Computed values

Ge6Si3C [I-4m2, no. 119], Sn atom occupying a C lattice site (Sn_{C}), 1 out of 5 by r²SCAN => substitution energy -2.93 eV
Hg5CdSeTe5 [P1, no. 1], I atom occupying a Te lattice site (I_{Te}) (site 1 of 5), 1 out of 10 by r²SCAN => substitution energy -0.05 eV